Computed values

optB86b-vdW gives a cadmium-for-magnesium substitution (Cd_Mg) in MgIr2In in Fm-3m (on 1 of 8 sublattice sites) a near-Fermi-level density of states (DOS, window half-width ≈ 0.4 eV) of 0.364 states/eV per atom.
DFT-PBEsol predicts that K4LiCuAsSb in Cm has a mass per unit volume of 2.869 g/cc, a mean NN distance of 2.906 Å, a unit cell dimension a of 8.013 Å, a b-axis length of 10.22 Å, a c of 5.993 Å and a conventional unit-cell parameter β of 92.42 °.